Computed values

transition-state theory on r2SCAN+rVV10 (no better than guessing on published processes) run on bare Mo(110) versus amorphous TiO2 with 4.1 OH per nm², initial uptake of MoCl5 after the inhibitor pyridine (100 Pa; a layer with a one-molecule gap in each cell wherever it stays), precursor at 10 Pa (remark: this method missed its lab check on sticking probabilities; first steps on ideal surfaces, not a film's selectivity; one patch of a glass that a learned potential made; this approach missed its lab check on selectivity; uptake on Mo(110) may be too high) finished: log10 of the uptake rate ratio of Mo(110) to TiO2 at 250 °C = 0.0, log10 of the uptake rate ratio of Mo(110) to TiO2 at 400 °C = 0.1, log10 of the uptake rate ratio of Mo(110) to TiO2 at 550 °C = 0.4